| Crystal | System | Theory | Remark | Initial-state contribution to the O 1s binding energy shift from the average over O atoms in the defect-free film [eV] | Initial-state O 1s core-level shift (CLS) from the same atom's binding energy in the pristine structure [eV] |
|---|---|---|---|---|---|
| amorphous indium gallium zinc oxide with an atomic ratio of In:Ga:Zn = 2:3:1 | O atom (bonded to 1 In and 2 Ga; 2.72 Å from the defect) at an O vacancy (charge +2; the missing O was bonded to 2 Ga and 1 Zn; nearest metals Ga at 1.7 Å, Ga at 2.3 Å, Zn at 2.5 Å, Ga at 3.4 Å and Zn at 3.7 Å) | r2SCAN | not checked against measurements; a learned potential made the glass; includes a lasting rearrangement of the glass; without the cell's charged background, about 0.2 eV higher per unit of positive charge; with the core hole its sign may differ | 0.31 | -0.21 |
| a-InGaO (In:Ga = 1:2) | O atom (bonded to 3 In and 1 Ga; 3.09 Å from the defect) at an O vacancy (charge 0; the missing O was bonded to 1 In and 2 Ga; nearest metals Ga at 1.7 Å, In at 1.8 Å, Ga at 2.4 Å, Ga at 3.4 Å and Ga at 3.4 Å) | r2SCAN | not checked against measurements; a learned potential made the glass; it may ionize in a larger cell; with the core hole its sign may differ | 0.14 | -0.08 |
| a-GaZnO (Ga:Zn = 1:1) | O atom (bonded to 1 Ga and 3 Zn; 2.73 Å from the defect) (the lower in shift of 2 such) at an O vacancy (charge +2; the missing O was bonded to 2 Ga and 2 Zn; nearest metals Ga at 1.8 Å, Ga at 2.0 Å, Zn at 2.1 Å, Zn at 2.6 Å and Zn at 3.4 Å) | r2SCAN | not checked against measurements; a learned potential made the glass; without the cell's charged background, about 0.2 eV higher per unit of positive charge; with the core hole its sign may differ | 0.16 | 0.48 |
| amorphous InGaZnO<sub>4</sub> cooled from the melt at 3 K/ps | O atom (bonded to 2 In, 1 Ga and 1 Zn; to 2 In and 1 Ga without the defect; 2.90 Å from the defect) at an O vacancy (charge 0; the missing O was bonded to 2 In and 2 Zn; nearest metals In at 1.9 Å, In at 1.9 Å, Zn at 2.2 Å, Zn at 2.3 Å and Ga at 3.4 Å) | r2SCAN | not checked against measurements; a learned potential made the glass; with the core hole its sign may differ | 0.10 | 0.32 |
| amorphous indium gallium zinc oxide with an atomic ratio of In:Ga:Zn = 2:1:3 | O atom (bonded to 1 In, 1 Ga and 2 Zn; 3.34 Å from the defect) at an O vacancy (charge +2; the missing O was bonded to 1 Ga and 3 Zn; nearest metals Zn at 2.2 Å, Ga at 2.2 Å, Zn at 2.2 Å, Zn at 2.6 Å and Ga at 3.2 Å) | r2SCAN | not checked against measurements; a learned potential made the glass; includes a lasting rearrangement of the glass; without the cell's charged background, about 0.2 eV higher per unit of positive charge; with the core hole its sign may differ | 0.59 | 0.01 |
| amorphous In-Ga-Zn oxide (In:Ga:Zn = 4:1:1) | O atom (bonded to 1 In and 2 Zn; 3.66 Å from the defect) at an O vacancy holding one H (charge +1; as H on metal; the missing O was bonded to 2 In, 1 Ga and 1 Zn; nearest metals Ga at 1.9 Å, In at 2.3 Å, Zn at 2.5 Å, In at 2.7 Å and In at 3.9 Å) | r2SCAN | not checked against measurements; a learned potential made the glass; without the cell's charged background, about 0.2 eV higher per unit of positive charge; with the core hole its sign may differ | -0.50 | 0.24 |
| amorphous indium gallium zinc oxide with an atomic ratio of In:Ga:Zn = 3:2:1 | O atom (of a hydroxyl; neighbours Ga at 1.86 Å (which has 4 O), In at 2.19 Å (6 O); H at 0.995 Å; 1.0 Å from the defect) at interstitial H (charge +1; as a hydroxyl; nearest metals Ga at 2.5 Å, In at 2.7 Å, Zn at 2.8 Å, Ga at 3.1 Å and In at 3.1 Å) | r2SCAN | not checked against measurements; a learned potential made the glass; includes a lasting rearrangement of the glass; without the cell's charged background, about 0.2 eV higher per unit of positive charge; with the core hole its sign may differ | 1.32 | 1.28 |
| a-InZnO (In:Zn = 2:1) | O atom (bonded to 2 In and 2 Zn; 3.78 Å from the defect) at an O vacancy (charge +2; the missing O was bonded to 2 In and 1 Zn; nearest metals In at 2.4 Å, Zn at 2.6 Å, In at 2.8 Å, In at 3.0 Å and In at 3.1 Å) | r2SCAN | not checked against measurements; a learned potential made the glass; without the cell's charged background, about 0.2 eV higher per unit of positive charge; with the core hole its sign may differ | -0.15 | -0.22 |
| amorphous In-Ga-Zn oxide (In:Ga:Zn = 3:1:1) | O atom (bonded to 2 In and 1 Ga; 3.43 Å from the defect) at interstitial H (charge -1; as H on metal; nearest metals In at 1.8 Å, In at 2.0 Å, Ga at 3.2 Å, Zn at 3.3 Å and Ga at 3.5 Å) | r2SCAN | not checked against measurements; a learned potential made the glass; usually not the lowest form at this charge; without the cell's charged background, about 0.2 eV higher per unit of positive charge; with the core hole its sign may differ | -0.11 | -0.01 |
| a-InGaO (In:Ga = 1:5) | O atom (bonded to 3 Ga; 2.98 Å from the defect) at interstitial H (charge -1; as a hydroxyl; nearest metals Ga at 2.2 Å, Ga at 2.4 Å, In at 2.7 Å, In at 3.0 Å and Ga at 3.2 Å) | r2SCAN | not checked against measurements; a learned potential made the glass; metals trap two of the electrons, and in HSE06 such forms are almost never as stable as charge +1; includes a lasting rearrangement of the glass; without the cell's charged background, about 0.2 eV higher per unit of positive charge; with the core hole its sign may differ | -0.20 | 0.15 |
| amorphous In-Zn oxide (In:Zn = 1:5) | O atom (bonded to 4 Zn; 3.21 Å from the defect) at an O vacancy (charge 0; the missing O was bonded to 1 In and 3 Zn; nearest metals Zn at 1.7 Å, In at 1.8 Å, Zn at 2.1 Å, Zn at 2.2 Å and Zn at 3.2 Å) | r2SCAN | not checked against measurements; a learned potential made the glass; includes a lasting rearrangement of the glass; with the core hole its sign may differ | 0.14 | 0.10 |
| amorphous Ga<sub>2</sub>O<sub>3</sub> (a-Ga<sub>2</sub>O<sub>3</sub>) | O atom (bonded to 3 Ga; 2.64 Å from the defect) at an O vacancy holding one H (charge +1; as H on metal; the missing O was bonded to 3 Ga; nearest metals Ga at 1.6 Å, Ga at 2.8 Å, Ga at 3.0 Å, Ga at 3.1 Å and Ga at 3.3 Å) | r2SCAN | not checked against measurements; a learned potential made the glass; without the cell's charged background, about 0.2 eV higher per unit of positive charge; with the core hole its sign may differ | -0.64 | 0.11 |
| amorphous indium gallium zinc oxide with an atomic ratio of In:Ga:Zn = 1:3:2 | O atom (bonded to 1 In, 1 Ga and 2 Zn; 2.78 Å from the defect) at an O vacancy (charge +2; the missing O was bonded to 2 Ga and 1 Zn; nearest metals Ga at 1.9 Å, Zn at 2.1 Å, Ga at 2.6 Å, Ga at 3.2 Å and Zn at 3.3 Å) | r2SCAN | not checked against measurements; a learned potential made the glass; without the cell's charged background, about 0.2 eV higher per unit of positive charge; with the core hole its sign may differ | 0.23 | -0.07 |
| amorphous indium gallium zinc oxide with an atomic ratio of In:Ga:Zn = 1:1:2 | O atom (bonded to 2 In and 1 Ga; 2.89 Å from the defect) at an O vacancy with one H 2.4 Å away (charge -1; as H on metal; the missing O was bonded to 1 In, 1 Ga and 2 Zn; the metals nearest to the vacant site are Zn at 1.5 Å, Zn at 1.6 Å, In at 2.0 Å, Ga at 3.0 Å and Ga at 3.6 Å) | r2SCAN | not checked against measurements; a learned potential made the glass; it may ionize in a larger cell; metals trap two of the electrons, and in HSE06 such forms are almost never as stable as charge +1; includes a lasting rearrangement of the glass; without the cell's charged background, about 0.2 eV higher per unit of positive charge; with the core hole its sign may differ | -0.92 | 0.15 |
| amorphous indium gallium zinc oxide with an atomic ratio of In:Ga:Zn = 2:1:1 | O atom (bonded to 3 In and 1 Ga; 3.04 Å from the defect) at an O vacancy (charge +2; the missing O was bonded to 2 In and 1 Ga; nearest metals In at 2.0 Å, In at 2.3 Å, Ga at 2.5 Å, In at 3.1 Å and In at 3.4 Å) | r2SCAN | not checked against measurements; a learned potential made the glass; includes a lasting rearrangement of the glass; without the cell's charged background, about 0.2 eV higher per unit of positive charge; with the core hole its sign may differ | -0.15 | -0.28 |
| amorphous In2O3 | O atom (bonded to 4 In; 3.26 Å from the defect) at interstitial H (charge -1; as a hydroxyl; nearest metals In at 2.7 Å, In at 2.8 Å, In at 2.9 Å, In at 3.2 Å and In at 3.7 Å) | r2SCAN | not checked against measurements; a learned potential made the glass; metals trap two of the electrons, and in HSE06 such forms are almost never as stable as charge +1; without the cell's charged background, about 0.2 eV higher per unit of positive charge; with the core hole its sign may differ | 0.59 | 0.21 |
| a-GaZnO (Ga:Zn = 1:5) | O atom (bonded to 2 Ga and 1 Zn; 2.95 Å from the defect) at an O vacancy with one H 2.1 Å away (charge -1; as H on metal; the missing O was bonded to 1 Ga and 2 Zn; the metals nearest to the vacant site are Ga at 1.4 Å, Zn at 1.7 Å, Zn at 1.7 Å, Zn at 2.9 Å and Ga at 3.2 Å) | r2SCAN | not checked against measurements; a learned potential made the glass; metals trap two of the electrons, and in HSE06 such forms are almost never as stable as charge +1; without the cell's charged background, about 0.2 eV higher per unit of positive charge; with the core hole its sign may differ | 0.04 | -0.19 |
| amorphous Ga-Zn oxide (Ga:Zn = 2:1) | O atom (bonded to 2 Ga and 1 Zn; 3.00 Å from the defect) at interstitial H (charge -1; as H on metal; nearest metals Ga at 1.6 Å, Zn at 2.1 Å, Ga at 2.3 Å, Ga at 2.9 Å and Ga at 3.1 Å) | r2SCAN | not checked against measurements; a learned potential made the glass; usually not the lowest form at this charge; includes a lasting rearrangement of the glass; without the cell's charged background, about 0.2 eV higher per unit of positive charge; with the core hole its sign may differ | -0.12 | 0.04 |
| a-InZnO (In:Zn = 1:2) | O atom (bonded to 2 In and 2 Zn; 3.16 Å from the defect) at interstitial H (charge +1; as a hydroxyl; nearest metals Zn at 2.4 Å, Zn at 2.5 Å, Zn at 2.6 Å, Zn at 2.7 Å and In at 2.7 Å) | r2SCAN | not checked against measurements; a learned potential made the glass; without the cell's charged background, about 0.2 eV higher per unit of positive charge; with the core hole its sign may differ | -0.15 | -0.09 |
| amorphous indium gallium zinc oxide with an atomic ratio of In:Ga:Zn = 1:4:1 | O atom (bonded to 3 Ga; 3.70 Å from the defect) at an O vacancy holding two H (charge +2; as one H on metal and a hydroxyl; the missing O was bonded to 2 Ga and 1 Zn; nearest metals Ga at 1.9 Å, Ga at 2.2 Å, Zn at 2.6 Å, Ga at 3.0 Å and Ga at 3.6 Å) | r2SCAN | not checked against measurements; a learned potential made the glass; without the cell's charged background, about 0.2 eV higher per unit of positive charge; with the core hole its sign may differ | 0.80 | 0.02 |
| amorphous indium gallium zinc oxide with an atomic ratio of In:Ga:Zn = 1:3:6 | O atom (bonded to 2 Ga and 1 Zn; 3.37 Å from the defect) at an O vacancy (charge 0; the missing O was bonded to 2 Ga and 1 Zn; nearest metals Ga at 1.0 Å, Ga at 2.0 Å, Zn at 2.4 Å, Zn at 3.1 Å and Zn at 3.6 Å) | r2SCAN | not checked against measurements; a learned potential made the glass; with the core hole its sign may differ | -0.39 | -0.22 |
| a-InGaO (In:Ga = 3:1) | O atom (bonded to 2 In and 1 Ga; 3.10 Å from the defect) at an O vacancy holding one H (charge +1; as H on metal; the missing O was bonded to 3 In; nearest metals In at 2.2 Å, In at 2.5 Å, In at 2.6 Å, In at 2.8 Å and Ga at 3.0 Å) | r2SCAN | not checked against measurements; a learned potential made the glass; without the cell's charged background, about 0.2 eV higher per unit of positive charge; with the core hole its sign may differ | 0.18 | 0.19 |
| amorphous indium gallium zinc oxide with an atomic ratio of In:Ga:Zn = 3:1:2 | O atom (neighbours Ga at 1.86 Å (which has 4 O), Ga at 1.89 Å (4 O), Ga at 1.98 Å (3 O); 3.29 Å from the defect) at an O vacancy (charge 0; the missing O was bonded to 2 In, 1 Ga and 1 Zn; nearest metals In at 1.7 Å, Ga at 1.8 Å, In at 2.7 Å, Zn at 2.7 Å and Ga at 3.6 Å) | r2SCAN | not checked against measurements; a learned potential made the glass; with the core hole its sign may differ | 0.58 | -0.35 |
| a-InZnO (In:Zn = 1:3) | O atom (bonded to 1 In and 3 Zn; 2.77 Å from the defect) at an O vacancy (charge 0; the missing O was bonded to 4 Zn; nearest metals Zn at 1.2 Å, Zn at 1.5 Å, Zn at 2.6 Å, Zn at 3.0 Å and Zn at 3.0 Å) | r2SCAN | not checked against measurements; a learned potential made the glass; it may ionize in a larger cell; includes a lasting rearrangement of the glass; with the core hole its sign may differ | -0.31 | -0.03 |
| amorphous In-Ga oxide (In:Ga = 1:1) | O atom (bonded to 1 In and 2 Ga; 3.38 Å from the defect) at interstitial H (charge +1; as a hydroxyl; nearest metals In at 2.5 Å, In at 2.6 Å, In at 2.7 Å, Ga at 2.8 Å and Ga at 2.8 Å) | r2SCAN | not checked against measurements; a learned potential made the glass; includes a lasting rearrangement of the glass; without the cell's charged background, about 0.2 eV higher per unit of positive charge; with the core hole its sign may differ | 0.30 | -0.07 |
| a-InZnO (In:Zn = 5:1) | O atom (bonded to 3 In and 1 Zn; 3.26 Å from the defect) at an O vacancy (charge 0; the missing O was bonded to 2 In and 2 Zn; nearest metals In at 1.6 Å, Zn at 1.9 Å, In at 2.2 Å, Zn at 2.7 Å and In at 3.8 Å) | r2SCAN | not checked against measurements; a learned potential made the glass; it may ionize in a larger cell; with the core hole its sign may differ | 0.19 | 0.04 |
| amorphous In-Ga-Zn oxide (In:Ga:Zn = 1:1:4) | O atom (bonded to 1 Ga and 2 Zn; 3.40 Å from the defect) at interstitial H (charge +1; as a hydroxyl; nearest metals Zn at 2.4 Å, Zn at 2.5 Å, Zn at 2.5 Å, Zn at 2.7 Å and In at 3.2 Å) | r2SCAN | not checked against measurements; a learned potential made the glass; without the cell's charged background, about 0.2 eV higher per unit of positive charge; with the core hole its sign may differ | 0.09 | 0.04 |
| a-InGaO (In:Ga = 2:1) | O atom (bonded to 2 In and 1 Ga; 3.99 Å from the defect) at an O vacancy with one H 4.1 Å away (charge -1; as H on metal; the missing O was bonded to 1 In and 2 Ga; the metals nearest to the vacant site are In at 1.6 Å, In at 1.6 Å, In at 2.9 Å, In at 3.2 Å and Ga at 3.5 Å) | r2SCAN | not checked against measurements; a learned potential made the glass; metals trap two of the electrons, and in HSE06 such forms are almost never as stable as charge +1; without the cell's charged background, about 0.2 eV higher per unit of positive charge; with the core hole its sign may differ | -0.42 | -0.21 |
| amorphous In-Ga-Zn oxide (In:Ga:Zn = 1:2:1) | O atom (bonded to 1 In, 2 Ga and 1 Zn; 3.68 Å from the defect) at interstitial H (charge -1; as H on metal; nearest metals Ga at 1.5 Å, Ga at 2.6 Å, Ga at 2.8 Å, Ga at 3.4 Å and Zn at 3.4 Å) | r2SCAN | not checked against measurements; a learned potential made the glass; usually not the lowest form at this charge; includes a lasting rearrangement of the glass; without the cell's charged background, about 0.2 eV higher per unit of positive charge; with the core hole its sign may differ | -0.49 | -0.09 |
| amorphous indium gallium zinc oxide with an atomic ratio of In:Ga:Zn = 2:1:2 | O atom (bonded to 2 In and 1 Ga; 3.77 Å from the defect) at interstitial H (charge +1; as a hydroxyl; nearest metals In at 2.5 Å, In at 2.5 Å, In at 2.7 Å, Zn at 3.0 Å and In at 3.3 Å) | r2SCAN | not checked against measurements; a learned potential made the glass; without the cell's charged background, about 0.2 eV higher per unit of positive charge; with the core hole its sign may differ | 0.10 | 0.08 |
| amorphous Ga-Zn oxide (Ga:Zn = 1:2) | O atom (bonded to 1 Ga and 3 Zn; 3.55 Å from the defect) at interstitial H (charge +1; as a hydroxyl; nearest metals Ga at 2.4 Å, Zn at 2.5 Å, Zn at 2.6 Å, Zn at 2.8 Å and Ga at 2.9 Å) | r2SCAN | not checked against measurements; a learned potential made the glass; includes a lasting rearrangement of the glass; without the cell's charged background, about 0.2 eV higher per unit of positive charge; with the core hole its sign may differ | 0.18 | 0.17 |